ZnInGaO₄ (indium gallium zinc oxide) (space group R3m), point defect Al_{Zn}, ordered model, charge +1, no free-carrier scattering, 1e20 defects/cm³; r2SCAN + T-matrix and Boltzmann transport (remark: this method missed its lab check on dopants that give free carriers; the defect's scattering is probably a little low; the real, disordered material conducts heat much less well); mean defect scattering rate of 0.5 THz phonons 0.010 ns⁻¹; mean defect scattering rate of 1 THz phonons 0.15 ns⁻¹; mean defect scattering rate of 1.5 THz phonons 0.91 ns⁻¹; mean defect scattering rate of 2 THz phonons 3.3 ns⁻¹; mean defect scattering rate of 3 THz phonons 19 ns⁻¹; mean defect scattering rate of 4 THz phonons 37 ns⁻¹